We ran r²SCAN on Cu₂HfTe₂Se [#12] and found that its elastic constant (C46) is 0.5 GPa.